Computed values

When the band of the bend of OH bonded to Si (mixed with the Si-O stretch of OH bonded to Si; the higher in wavenumber of 2 such; one mode per cell) at the reacting site before the step O-HfCl3* + N2H4 → O-HfCl2(NHNH2)* + HCl (earlier: HfCl4 binds at O-H and loses Cl as HCl) on α-cristobalite SiO₂(101) slab bearing 4.9 single silanols (≡Si-OH) per square nanometer of surface (1.6 nm² surface cell) is calculated with r2SCAN+rVV10 (remark: such values missed their lab check in r2SCAN+rVV10), the harmonic normal-mode frequency is 912 cm⁻¹.